First-principles data

We ran G₀W₀@r2SCAN on W₃Al₂Si₄ in C2, no. 5 and found that its hot-electron lifetime at 2 eV (G0W0) is 12.2 fs, its G0W0 electron inelastic mean free path at 2 eV is 3.0 nm, its G0W0 electron inelastic mean free path at 5 eV is 1.28 nm, its G0W0 hole lifetime at 2 eV is 7.9 fs and its G0W0 hole inelastic mean free path at 2 eV is 1.7 nm. We ran G₀W₀@r2SCAN on 1T-silicon ditelluride and found that its hot-electron lifetime at 2 eV (G0W0) is 3.2 fs, its G0W0 electron inelastic mean free path at 2 eV is 1.92 nm, its G0W0 electron inelastic mean free path at 5 eV is 1.5 nm, its G0W0 hole lifetime at 2 eV is 2.5 fs and its G0W0 hole inelastic mean free path at 2 eV is 1.7 nm. We ran G₀W₀@r2SCAN on MgBi₂ in C2/m, no. 12 and found that its hot-electron lifetime at 2 eV (G0W0) is 8.6 fs, its G0W0 electron inelastic mean free path at 2 eV is 6.6 nm, its G0W0 electron inelastic mean free path at 5 eV is 1.68 nm, its G0W0 hole lifetime at 2 eV is 6.0 fs and its G0W0 hole inelastic mean free path at 2 eV is 4.5 nm. We ran G₀W₀@r2SCAN on Sc₃TlB in Pm3̄m, no. 221 and found that its hot-electron lifetime at 2 eV (G0W0) is 6.43 fs, its G0W0 electron inelastic mean free path at 2 eV is 1.2 nm, its G0W0 electron inelastic mean free path at 5 eV is 0.3 nm, its G0W0 hole lifetime at 2 eV is 1.9 fs and its G0W0 hole inelastic mean free path at 2 eV is 0.9 nm. We ran G₀W₀@r2SCAN on Sc₂RuIn in P4/mmm, no. 123 and found that its hot-electron lifetime at 2 eV (G0W0) is 11.8 fs, its G0W0 electron inelastic mean free path at 2 eV is 2.6 nm, its G0W0 electron inelastic mean free path at 5 eV is 0.6 nm, its G0W0 hole lifetime at 2 eV is 9.8 fs and its G0W0 hole inelastic mean free path at 2 eV is 2.5 nm. When Sc₂ZrN₃ in C2/m, no. 12 (start: r²SCAN) is calculated with G₀W₀@r2SCAN, the hot-electron lifetime at 2 eV (G0W0) is 5.0 fs, the G0W0 electron inelastic mean free path at 2 eV is 3.58 nm, the G0W0 hole lifetime at 2 eV is 7.0 fs, the G0W0 hole inelastic mean free path at 2 eV is 3.5 nm and the G0W0 electron inelastic mean free path at 5 eV is 0.8 nm. When Ti3VC4 in Cmmm is calculated with G₀W₀@r2SCAN, the hot-electron lifetime at 2 eV (G0W0) is 6.2 fs, the G0W0 electron inelastic mean free path at 2 eV is 1.3 nm, the G0W0 electron inelastic mean free path at 5 eV is 1.0 nm, the G0W0 hole lifetime at 2 eV is 12.2 fs and the G0W0 hole inelastic mean free path at 2 eV is 7.6 nm. We ran G₀W₀@r2SCAN on In3Te2 in R-3m (start: r²SCAN) and found that its hot-electron lifetime at 2 eV (G0W0) is 4.5 fs, its G0W0 electron inelastic mean free path at 2 eV is 2.12 nm, its G0W0 hole lifetime at 2 eV is 9.1 fs, its G0W0 hole inelastic mean free path at 2 eV is 3.5 nm and its G0W0 electron inelastic mean free path at 5 eV is 1.0 nm.